PBEsol run on monoclinic (P21/c) HfO2 with Al on 6.25% of the cation sites and compensating vacancies on 1.56% of the O sites, stress-free, one quasi-random Hf30Al2O63 cell (remark: not checked against measurements) finished: pseudocubic lattice parameter, shortest axis = 5.094 Å, bpc (apc ≤ bpc ≤ cpc) = 5.138 Å, long-axis lattice parameter of the pseudocubic cell = 5.271 Å
CCSD(T)//ωB97X-D3(BJ) run on ion-pair production in the gas phase (e + TaCl(OH) → Ta(OH)⁺ + Cl⁻ + e) (remark: not checked against measurements; a ground state's spin is unsure) finished: thermochemical threshold at 0 K = 8.48 eV
optB88-vdW on rev-vdW-DF2 geometries run on pristine Cu2O(111), ordered monolayer of the alcohol C4H10O (R-OH → RO* + H*, R = butyl, H* on a surface anion), 3.23 molecules per nm², 1 per cell (remark: this kind of calculation missed its lab check; such changes were mostly too negative; a non-stoichiometric surface may be more stable; protons moved, so the layer isn't quite the equation's product; includes a rearrangement of the surface) finished: ΔΦ (vacuum level shift, no band bending) = -1.89 eV
transition-state theory on HSE06-D3(BJ)//r2SCAN+rVV10 run on a-SiO2 slab with 4.1 surface OH per nm², reaction O-H* + SiH2(NEt2)2 → O-SiH2(NEt2)* + HNEt2 (SiH2(NEt2)2 = bis(diethylamino)silane) at a full inhibitor layer of (dimethylamino)trimethylsilane (bound by SiMe3(NMe2) + H* → SiC3H9* + C2H7N; 2.8 per nm²), less one molecule per cell,, 1.45 nm² cell, gas at 10 Pa (remark: not checked against measurements; one patch of a glass that a learned potential made; the slab has a lower form; with estimated vibrations) finished: activation energy for reaction out of the adsorbed state from the Arrhenius equation at 250 °C = 0.57 eV, common logarithm of the forward reaction rate coefficient (per second, from the adsorbed state) at 250 °C = 5.7, log10 of the backward rate constant (s⁻¹) at 250 °C = 2.3, log10 γ (γ = reaction probability per collision) at 250 °C = -7.1
r2SCAN run on InGaZnO4 in the amorphous phase, 24 Ga atoms, defect-free, quenched sample 3 (remark: such values missed their lab check; a learned potential made the glass) finished: mean absolute ⁷¹Ga quadrupolar coupling constant C_Q over all sites = 16.3 MHz, mean abs(C_Q) of ⁷¹Ga (20 sites, Ga–O CN = 4) = 16.5 MHz, mean abs(C_Q) of ⁷¹Ga (4 sites, Ga–O CN = 5) = 15.7 MHz
HSE06 on r2SCAN geometries run on amorphous In-Ga-Zn oxide (In:Ga:Zn = 1:1:4), O atom (bonded to 2 In and 2 Zn at 2.04 to 2.18 Å), defect-free, quenched sample 1 (remark: such values missed their lab check; a learned potential made the glass; the sign means little, as η is near 1) finished: ¹⁷O quadrupole coupling C_Q (eQV_zz/h) = 2.78 MHz
ωB97X-D3(BJ) run on gaseous IrF(CO)3⁺, doublet, cation of: tricarbonylfluoroiridium finished: zero-point vibrational energy (ZPVE) = 0.749 eV, lowest harmonic vibrational frequency = 64 1/cm, highest normal-mode frequency (harmonic) = 2363 1/cm
a collision-limit estimate on PBE0-D3(BJ) run on gas-phase reaction Zn(acac)2(NMe3) → Zn(acac)2 + NMe3, acac: acetylacetonato (remark: not checked against measurements; at the collision or kT/h limit) finished: upper limit of log10 k∞ (k∞ in s⁻¹) at 300 °C = 13.1
rev-vdW-DF2 run on reaction NiCp2* → Ni(Cp)* + (Cp)* on Ni/Si-terminated NiSi(111) (remark: the saddle has no imaginary mode on a rigid slab; the saddle is mainly another motion than the bond's breaking) finished: TS Ni···C distance (bond cleavage) = 2.01 Å, transition-state net Bader charge of the adsorbate = -0.51 e, zero-point energy contribution to the forward activation barrier = -0.08 eV
ωB97M-V without VV10//ωB97X-D3(BJ) run on gaseous Mo(C4H6)(CO)3, name: (butadiene)tricarbonylmolybdenum (remark: not checked against measurements) finished: isotropic static electronic polarizability = 20.9 Å^3
HSE06 run on O vacancy in the vicinity of the a-In3GaZn2O8/a-HfO2 interface, 0.5 Å into the amorphous In3GaZn2O8 from interface 1, total charge 0, reaction: the O vacancy + H2 → 2 H on its cations (remark: one path at one site in one model; not checked against measurements) finished: forward activation energy = 1.01 eV, back-reaction barrier, Eb,rev = 1.01 eV, energy change of the reaction (products minus reactants) = 0.00 eV
PBEsol (partly with r2SCAN force constants) + T-matrix and Boltzmann transport run on 4H-SiC, yttrium dopant on a silicon site, 4H polytype, quasi-cubic (k) Si site, charge -1, no free-carrier scattering, 1e20 defects/cm³, averaged over directions (remark: the same calculation in r2SCAN missed its lab check on dopants that give free carriers; the defect's scattering is probably a little low; from a small supercell, whose images affect the defect strongly) finished: lattice thermal conductivity suppression (1 − κL/κL,0) at 300 K = 65 %, Δ(1/κ) at 300 K = 4.4 m K/kW
scalar-relativistic MP2 run on isolated neutral Li–Bi atom pair, lowest electronic state found, relative to the separate atoms (remark: not checked against measurements; lacks spin-orbit coupling, which matters here) finished: interaction energy at a separation of 2.2 Å = -0.605 eV, interaction energy at a separation of 2.4 Å = -1.080 eV
rev-vdW-DF2 run on the reaction CO2* → CO* + O* on W(110) (remark: not checked against measurements) finished: ΔrE for separately adsorbed species = -1.52 eV
PBEsol on HSE06 geometries run on Si, aluminum on a lattice site neighboring gold on a lattice site, charge -1, spin 1/2, about Cs symmetry, nucleus: Al with 3 Si at 2.43 to 2.44 Å and 1 Au at 2.53 Å, part of the defect, 3.77 Å from the atom with the most spin finished: quadrupole coupling constant CQ(²⁷Al) = 13.9 MHz, Voronoi spin population of the atom = 0.018 electrons
r2SCAN+rVV10 run on TaCl5 adsorbed on bare Ge(100), with buckled dimers (p(2×2)), coverage 0.78 per nm², intact finished: energy cost of deforming the surface to its adsorbed geometry = 0.37 eV, ΔE_def of the adsorbate = 1.35 eV, interaction energy of the strained adsorbate and surface in the distortion/interaction analysis = -3.49 eV, Ec^nl contribution to E_ads = -0.46 eV, change in zero-point vibrational energy on adsorption = 0.01 eV, highest harmonic wavenumber of the adsorbate = 393 1/cm
HSE06 run on baddeleyite-type HfO2, cobalt interstitial, net spin 2 μB at charge +1 and 1 μB at charge 0, in a metastable form at charge +1 (remark: such values missed their lab check) finished: reorganization energy in charge state +1, from the optimized geometry of charge state 0 = 1.24 eV, Huang–Rhys factor in charge state +1, starting from the geometry of charge state 0 = 50, effective phonon frequency ħΩ for charge state +1 in the +1/0 configuration coordinate diagram = 20 meV, reorganization energy in charge state 0, from the optimized geometry of charge state +1 = 1.40 eV, Huang–Rhys factor in charge state 0, starting from the geometry of charge state +1 = 48, effective phonon frequency ħΩ for charge state 0 in the +1/0 configuration coordinate diagram = 25 meV
RPBE//rev-vdW-DF2 run on conversion of H2O* + O* into 2 OH* on the Rh(111) slab (remark: a lower minimum lies just before the saddle; the top lies below the separated reactants or products) finished: ETS − EIS, with the reactants adsorbed separately as the initial state = 0.46 eV
ωB97M-V//ωB97X-D3(BJ) run on the gas-phase dissociation CuCp(NCMe)⁺ → Cu(NCMe) + Cp⁺, NCMe: acetonitrile (remark: not checked against measurements) finished: E_diss at 0 K = 5.11 eV
PBE0-D3(BJ) run on gas-phase reaction B(CH2Ph)Cl2 → BCl2 + CH2Ph (remark: not checked against measurements) finished: bond dissociation enthalpy, ΔH_298 = 369.7 kJ/mol, ΔrS(298 K, 1 bar) = 181 J/(mol K)
r2SCAN run on S substituting for Si at the Σ9 (221)[1-10] symmetric tilt grain boundary in fluorite CoSi2, substituting for Si 0.2 Å from the boundary plane, one solute atom per 1.27 nm² (remark: not checked against measurements) finished: energy change on moving the solute from a substitutional site in bulk CoSi2 to the segregation site = -0.81 eV
CCSD(T)//PBE0-D3(BJ) run on the gas-phase reaction Al(CH3CH(CH2)CH3)3 → Al(CH3CH(CH2)CH3)2(CH3CHCH2) + CH3 (remark: not checked against measurements) finished: ΔH_rxn at 298 K = 322.9 kJ/mol
DD-RSH-CAM run on 2H-MoTe2, carbon interstitial (remark: a lower state may be missing; a charge may not be stable; this method missed its lab check on levels) finished: E_ZPL (electron capture, initial charge +1) = 0.86 eV, reorganisation energy λ for electron capture by a centre of charge +1 = 0.31 eV, average vibrational quantum for electron capture by a centre of charge +1 = 34 meV, Huang–Rhys factor (lower bound) for electron capture in the +1 charge state = 8.9, classical NMP barrier (e⁻ capture, initial charge state +1) = 0.25 eV, PL peak position for radiative electron capture by the +1 charge state = 0.55 eV
ωB97M-V//ωB97X-D3(BJ) run on gaseous CH2CH2OH finished: GS spin multiplicity = 2